We ran HSE06+D3(BJ) on Mo_Si near the interface of monolayer MoS2 capped with amorphous SiO2 (distance to interface 2 = 3.1 Å, in a-SiO2, O coordination number 4) (remark: one site in one model; this method missed its lab check) and found that its isotropic Mo-95 hyperfine coupling constant of the atom with the largest spin density, charge state 0 is 96.0 MHz.